First-principles data

According to PBEsol, the InVF3 (1 1 0) surface (C2/m, monoclinic) (d_slab = 11.1 Å) has a calculated band gap of 0.00 eV.